First-principles data

ordered Hg0.4Cd0.6Te (R3m), -1% isotropic strain within the (11-20) plane by PBEsol => E_strained − E_unstrained 1.519 meV/atom, average in-plane stress (tensile positive) -0.654 GPa
AlPd7 (I4/mmm), -0.8% isotropic strain within the (001) plane by r2SCAN (remark: doubtful) => E_strained − E_unstrained 0.741 meV/atom
MoNi2Ru3 (Amm2), +1% strain applied along the [100] axis by MACE-MPA-0 (machine-learned potential) => E_strained − E_unstrained 1.543 meV/atom, uniaxial stress σ (positive in tension) 3.682 GPa
Co2FeGe4 (C2/m), +0.8% isotropic strain within the (001) plane by MACE-MPA-0 (machine-learned potential) => E_strained − E_unstrained 0.896 meV/atom, average in-plane stress (tensile positive) 1.214 GPa
Co4Hf3V (P4/mmm), +2% isotropic strain within the (001) plane by SevenNet-l3i5 (machine-learned potential) => E_strained − E_unstrained 5.571 meV/atom, average in-plane stress (tensile positive) 3.200 GPa
Mg6SnSiNF (F-43m), -2.4% uniaxial strain along [111] by HSE06 => E_strained − E_unstrained 3.596 meV/atom, uniaxial stress σ (positive in tension) -3.004 GPa
ordered InP0.2As0.8 (Imm2), +1.5% isotropic strain within the (100) plane by GFN1-xTB (tight binding) => E_strained − E_unstrained 3.121 meV/atom, average in-plane stress (tensile positive) 1.221 GPa
In5Al3P4Sb4 (R3m), +0.8% biaxial strain in the (0001) plane by r2SCAN => E_strained − E_unstrained 1.349 meV/atom, average in-plane stress (tensile positive) 0.951 GPa
GaMg2NiO6 (R3), -1% isotropic strain within the (0001) plane by MACE-MPA-0 (machine-learned potential) => E_strained − E_unstrained 1.601 meV/atom, average in-plane stress (tensile positive) -2.593 GPa
O5Ta2 (C2/m), +1.2% strain applied along the [100] axis by PBEsol => E_strained − E_unstrained 0.099 meV/atom, uniaxial stress σ (positive in tension) 0.411 GPa
C5H9NO6S (P-1), +3% strain applied along the [001] axis by rVV10 => E_strained − E_unstrained 0.708 meV/atom, uniaxial stress σ (positive in tension) 0.791 GPa
Pd20AgAu3 (I4/mmm), +0.8% uniaxial strain along [110] by PET-OMat-S (machine-learned potential) => E_strained − E_unstrained 0.168 meV/atom, uniaxial stress σ (positive in tension) 0.421 GPa
Al3CoW2 (R-3m), -3% isotropic strain within the (0001) plane by EAM (force field) (remark: doubtful: it relaxed to a cell whose proportions differ from the given one's by over 8%) => E_strained − E_unstrained 23.68 meV/atom, average in-plane stress (tensile positive) -8.500 GPa
Hg3S4Sn (P-43m), +2% isotropic strain within the (001) plane by r2SCAN => E_strained − E_unstrained 1.948 meV/atom, average in-plane stress (tensile positive) 0.557 GPa
Ge4O9Pb (C2), +2.4% strain applied along the [100] axis by PET-MAD-S 1.6 (machine-learned potential) => E_strained − E_unstrained 2.937 meV/atom, uniaxial stress σ (positive in tension) 3.059 GPa
Mn3Zn11 (Immm), -1% isotropic strain within the (001) plane by r2SCAN (remark: doubtful) => E_strained − E_unstrained 1.890 meV/atom, average in-plane stress (tensile positive) -2.035 GPa